## Sr2MgAg [Amm2]
r²SCAN results
computed E_gap: 0.00 eV

## AsBiSb2 [R3m]
HSE06 results
computed E_gap: 0.00 eV

## Fr3H5Pd [P4/mbm]
HSE06 results
computed E_gap: 2.84 eV

## ClNbO8Pb2Se2 [P21]
HSE06 results
computed E_gap: 3.59 eV
experimental value: ClNbO8Pb2Se2 (monoclinic): band gap = 3.67 eV

## Al3GePt4Sr2 [P-4m2]
r²SCAN results
computed E_gap: 0.00 eV

## HMg2Sb [P21/m]
r²SCAN results
computed E_gap: 2.08 eV

## BiCsSe4Sn [P21/m]
r²SCAN+rVV10 results
computed E_gap: 1.58 eV

## FrHfKO3 [Cmcm]
HSE06 results
computed E_gap: 4.68 eV

## CdSnSCl2 [Cmcm]
HSE06 results
computed E_gap: 3.31 eV
experimental value: CdSnSCl2 (orthorhombic): band gap = 2.87 eV

## C2H2N8O3Pb [C2/c]
HSE06 results
computed E_gap: 4.22 eV

## CoCrKSe3 [P21/m]
HSE06 results
computed E_gap: 1.63 eV

## F2HgO2Pb2 [C2/m]
r²SCAN results
computed E_gap: 2.81 eV

## CuNiRhSn [F-43m]
HSE06 results
computed E_gap: 0.00 eV

## CuF8In2 [C2/m]
HSE06 results
computed E_gap: 4.48 eV

## NbVO4 [C2/c]
HSE06 results
computed E_gap: 2.19 eV

## CsK2O8P2Sc [P-3m1]
HSE06 results
computed E_gap: 6.15 eV

## ErO8PaV2 [I-4]
HSE06 results
remark: 4f levels left out
computed E_gap: 2.22 eV

## Cu2Ga2Se3Te [C2]
r²SCAN results
computed E_gap: 0.57 eV

## BaF7Ta [Pa-3]
HSE06 results
computed E_gap: 8.11 eV

## Na2Mg2F7 [Fd-3m]
HSE06 results
computed E_gap: 0.00 eV

## BCaGaO4 [Ccc2]
HSE06 results
computed E_gap: 5.86 eV

## Ag8GeTe6 [P1]
r²SCAN+rVV10 results
computed E_gap: 0.36 eV
experimental value: Ag8GeTe6 (F-43m): optical gap = 0.47 eV (295 K, absorption edge)

## AgBaGe2Mg [I-4m2]
r²SCAN results
computed E_gap: 0.00 eV

## AgAsSr2 [Amm2]
HSE06 results
computed E_gap: 0.00 eV